Calculated properties

* clean amorphous Al2O3 surface after O-to-S exchange at 9.9 sites per nm², surface unit cell of 1.11 nm²: r2SCAN+rVV10 (remark: a rebuilt layer, which a real surface needn't reach; one patch of a glass that a learned potential made; the slab may be too thin) mean Bader charge before the modification (lifted surface Al bonded to 3 S of the added atoms) 2.58 e, mean Bader charge after the modification (lifted surface Al bonded to 3 S of the added atoms) 2.43 e, mean length of the intact back bonds to O before the modification (lifted surface Al bonded to 3 S of the added atoms) 1.865 Å, mean length of the intact back bonds to O after the modification (lifted surface Al bonded to 3 S of the added atoms) 1.845 Å
* initially bare tetragonal SrTiO3(001), SrO-ended, after replacing 2.5 O per nm² by S, surface unit cell of 1.21 nm²: r2SCAN+rVV10 mean Bader charge before the modification (surface Sr bonded to 1 S of the added atoms) 1.61 e, mean Bader charge after the modification (surface Sr bonded to 1 S of the added atoms) 1.60 e, mean length of the intact back bonds to O before the modification (surface Sr bonded to 1 S of the added atoms) 2.667 Å, mean length of the intact back bonds to O after the modification (surface Sr bonded to 1 S of the added atoms) 2.687 Å
* GeO2(110) (rutile, initially clean) following 1:2 O-to-Br exchange of 1.9 O/nm², surface unit cell of 1.07 nm²: r2SCAN+rVV10 (remark: sensitive to the slab's thickness) mean Bader charge before the modification (surface Ge bonded to 1 Br of the added atoms) 2.54 e, mean Bader charge after the modification (surface Ge bonded to 1 Br of the added atoms) 2.42 e, mean length of the intact back bonds to O before the modification (surface Ge bonded to 1 Br of the added atoms) 1.907 Å, mean length of the intact back bonds to O after the modification (surface Ge bonded to 1 Br of the added atoms) 1.909 Å
* initially clean Rh(100) after adsorption of 7.0 Cl atoms per nm², surface unit cell of 1.15 nm²: r2SCAN+rVV10 (remark: its electronic state is in doubt; r2SCAN+rVV10's magnetism here may be an artefact) mean Bader charge before the modification (surface Rh bonded to 2 Cl of the added atoms) -0.04 e, mean Bader charge after the modification (surface Rh bonded to 2 Cl of the added atoms) 0.18 e, mean length of the intact back bonds to Rh before the modification (surface Rh bonded to 2 Cl of the added atoms) 2.650 Å, mean length of the intact back bonds to Rh after the modification (surface Rh bonded to 2 Cl of the added atoms) 2.666 Å
* hexagonal La2O3(0001) dosed from the pristine state to 0.8 adsorbed HBr per nm², surface unit cell of 1.20 nm²: r2SCAN+rVV10 mean Bader charge before the modification (surface La bonded to 1 Br of the added atoms) 2.09 e, mean Bader charge after the modification (surface La bonded to 1 Br of the added atoms) 2.08 e, mean length of the intact back bonds to O before the modification (surface La bonded to 1 Br of the added atoms) 2.534 Å, mean length of the intact back bonds to O after the modification (surface La bonded to 1 Br of the added atoms) 2.619 Å
* initially bare Ru(10-10), after adsorbing 17.4 Cl per nm², 0.92 nm² cell: r2SCAN+rVV10 (remark: a rebuilt layer, which a real surface needn't reach; its electronic state is in doubt; r2SCAN+rVV10's magnetism here may be an artefact) mean Bader charge before the modification (lifted surface Ru bonded to 5 Cl of the added atoms) -0.04 e, mean Bader charge after the modification (lifted surface Ru bonded to 5 Cl of the added atoms) 1.43 e
* otherwise bare NiSi(010) slab (Pnma, with b the smallest lattice parameter) carrying 10.6 O adatoms per nm², surface unit cell of 1.13 nm²: r2SCAN+rVV10 (remark: a rebuilt layer, which a real surface needn't reach; the starting surface has a lower form) mean Bader charge before the modification (lifted surface Si bonded to 1 O of the added atoms) 0.79 e, mean Bader charge after the modification (lifted surface Si bonded to 1 O of the added atoms) 1.26 e, mean length of the intact back bonds to Ni before the modification (lifted surface Si bonded to 1 O of the added atoms) 2.248 Å, mean length of the intact back bonds to Ni after the modification (lifted surface Si bonded to 1 O of the added atoms) 2.355 Å
* a rearranged form of bare C54-TiSi2(001), after adsorbing 7.7 N per nm², 1.57 nm² cell: r2SCAN+rVV10 (remark: a rebuilt layer, which a real surface needn't reach) mean Bader charge before the modification (surface Si bonded to 1 N of the added atoms) -0.63 e, mean Bader charge after the modification (surface Si bonded to 1 N of the added atoms) 0.42 e, mean length of the intact back bonds to Si, Ti before the modification (surface Si bonded to 1 N of the added atoms) 2.593 Å, mean length of the intact back bonds to Si, Ti after the modification (surface Si bonded to 1 N of the added atoms) 2.602 Å
* initially bare Nb(110), after adsorbing 19.6 N per nm², 0.92 nm² cell: r2SCAN+rVV10 mean Bader charge before the modification (surface Nb bonded to 3 N of the added atoms) 0.00 e, mean Bader charge after the modification (surface Nb bonded to 3 N of the added atoms) 1.03 e, mean length of the intact back bonds to Nb before the modification (surface Nb bonded to 3 N of the added atoms) 2.832 Å, mean length of the intact back bonds to Nb after the modification (surface Nb bonded to 3 N of the added atoms) 3.025 Å
* GaAs(110) slab with 0.7 HBr per nm² adsorbed on its originally bare surface, surface unit cell of 1.35 nm²: r2SCAN+rVV10 mean Bader charge before the modification (surface Ga bonded to 1 Br of the added atoms) 0.68 e, mean Bader charge after the modification (surface Ga bonded to 1 Br of the added atoms) 0.92 e, mean length of the intact back bonds to As before the modification (surface Ga bonded to 1 Br of the added atoms) 2.416 Å, mean length of the intact back bonds to As after the modification (surface Ga bonded to 1 Br of the added atoms) 2.468 Å
* diamond(100)-(2×1), with one H on each dimer atom, after replacing 7.9 H per nm² by Br, surface unit cell of 1.01 nm²: r2SCAN+rVV10 mean Bader charge before the modification (surface C bonded to 1 Br of the added atoms) 0.01 e, mean Bader charge after the modification (surface C bonded to 1 Br of the added atoms) -0.02 e, mean length of the intact back bonds to C before the modification (surface C bonded to 1 Br of the added atoms) 1.566 Å, mean length of the intact back bonds to C after the modification (surface C bonded to 1 Br of the added atoms) 1.565 Å
* initially bare GaN(10-10), after adsorbing 9.1 HBr per nm², 0.99 nm² cell: r2SCAN+rVV10 (remark: a rebuilt layer, which a real surface needn't reach) mean Bader charge before the modification (surface Ga bonded to 1 Br of the added atoms) 1.59 e, mean Bader charge after the modification (surface Ga bonded to 1 Br of the added atoms) 1.61 e, mean length of the intact back bonds to N before the modification (surface Ga bonded to 1 Br of the added atoms) 1.891 Å, mean length of the intact back bonds to N after the modification (surface Ga bonded to 1 Br of the added atoms) 1.933 Å